N(CH3)3 adsorbed on Ir(111) / detailed balance with unit sticking on rev-vdW-DF2 (remark: this method missed its lab check on binding energies) / log10 of the rate constant for desorption in s⁻¹ at 200 °C: 3.2 / log10 of the rate constant for desorption in s⁻¹ at 300 °C: 5.6 / log10 of the rate constant for desorption in s⁻¹ at 400 °C: 7.3
HN(CH$_3$)$_2$/Cu(111) adsorption system / detailed balance with unit sticking on optB88-vdW//rev-vdW-DF2 (remark: the same calculation in rev-vdW-DF2 missed its lab check on binding energies) / log10 of the rate constant for desorption in s⁻¹ at 200 °C: 7.7 / log10 of the rate constant for desorption in s⁻¹ at 300 °C: 9.2 / log10 of the rate constant for desorption in s⁻¹ at 400 °C: 10.2
SiCl$_3$OCH$_3$ on the Si-terminated (10$\bar{1}$2) surface of NbSi$_2$ / detailed balance with unit sticking on optB88-vdW//rev-vdW-DF2 (remark: the same calculation in rev-vdW-DF2 missed its lab check on binding energies) / log10 of the rate constant for desorption in s⁻¹ at 200 °C: 10.9 / log10 of the rate constant for desorption in s⁻¹ at 300 °C: 11.8 / log10 of the rate constant for desorption in s⁻¹ at 400 °C: 12.5
Si$_2$H$_6$ on the Mo/Si-terminated (110) surface of tetragonal MoSi$_2$ / detailed balance with unit sticking on rev-vdW-DF2 (remark: this method missed its lab check on binding energies; an adsorbate has partly split) / log10 of the rate constant for desorption in s⁻¹ at 200 °C: -5.5 / log10 of the rate constant for desorption in s⁻¹ at 300 °C: -1.5 / log10 of the rate constant for desorption in s⁻¹ at 400 °C: 1.2
NO adsorbed on the N-terminated (10$\bar{1}$1) surface of ε-TaN / detailed balance with unit sticking on rev-vdW-DF2 (remark: this method missed its lab check on binding energies) / log10 of the rate constant for desorption in s⁻¹ at 200 °C: -29.2 / log10 of the rate constant for desorption in s⁻¹ at 300 °C: -21.1 / log10 of the rate constant for desorption in s⁻¹ at 400 °C: -15.5
AlCl3 on the Al/Co-terminated (110) surface of CoAl / detailed balance with unit sticking on optB88-vdW//rev-vdW-DF2 (remark: the same calculation in rev-vdW-DF2 missed its lab check on binding energies; some starts fell apart, so it may be short-lived) / log10 of the rate constant for desorption in s⁻¹ at 200 °C: -4.0 / log10 of the rate constant for desorption in s⁻¹ at 300 °C: -0.5 / log10 of the rate constant for desorption in s⁻¹ at 400 °C: 1.9
chd adsorbed on Mo/N-terminated β-Mo2N(001), chd: 1,3-cyclohexadiene / detailed balance with unit sticking on rev-vdW-DF2 (remark: this method missed its lab check on binding energies) / log10 of the rate constant for desorption in s⁻¹ at 200 °C: -10.7 / log10 of the rate constant for desorption in s⁻¹ at 300 °C: -5.6 / log10 of the rate constant for desorption in s⁻¹ at 400 °C: -2.0
Al(CH$_3$)I$_2$/Mo(110) adsorption system / detailed balance with unit sticking on rev-vdW-DF2 (remark: this method missed its lab check on binding energies; a bond is so stretched that an adsorbate may be little more than its pieces; a pose with a barely broken bond is lower; some starts fell apart, so it may be short-lived) / log10 of the rate constant for desorption in s⁻¹ at 200 °C: -25.9 / log10 of the rate constant for desorption in s⁻¹ at 300 °C: -18.3 / log10 of the rate constant for desorption in s⁻¹ at 400 °C: -13.1
SiBr$_3$I* on Si-terminated TiSi(210) (cell axes b < c < a) / detailed balance with unit sticking on r2SCAN+rVV10//rev-vdW-DF2 (remark: the same calculation in rev-vdW-DF2 missed its lab check on binding energies; some starts fell apart, so it may be short-lived) / log10 of the rate constant for desorption in s⁻¹ at 200 °C: 7.9 / log10 of the rate constant for desorption in s⁻¹ at 300 °C: 9.4 / log10 of the rate constant for desorption in s⁻¹ at 400 °C: 10.4
BH$_2$OC(CH$_3$)(CHC(CH$_3$)(O)) on Ru(10$\bar{1}$5) / detailed balance with unit sticking on optB88-vdW//rev-vdW-DF2 (remark: the same calculation in rev-vdW-DF2 missed its lab check on binding energies) / log10 of the rate constant for desorption in s⁻¹ at 200 °C: -12.7 / log10 of the rate constant for desorption in s⁻¹ at 300 °C: -7.1 / log10 of the rate constant for desorption in s⁻¹ at 400 °C: -3.3
Al(C2H5)2Cp adsorbed on Al/Ir-terminated IrAl(110) / detailed balance with unit sticking on rev-vdW-DF2 (remark: this method missed its lab check on binding energies) / log10 of the rate constant for desorption in s⁻¹ at 200 °C: -13.3 / log10 of the rate constant for desorption in s⁻¹ at 300 °C: -7.2 / log10 of the rate constant for desorption in s⁻¹ at 400 °C: -3.0
C$_2$H$_4$/Rh(211) adsorption system / detailed balance with unit sticking on rev-vdW-DF2 (remark: this method missed its lab check on binding energies) / log10 of the rate constant for desorption in s⁻¹ at 200 °C: -0.6 / log10 of the rate constant for desorption in s⁻¹ at 300 °C: 2.3 / log10 of the rate constant for desorption in s⁻¹ at 400 °C: 4.4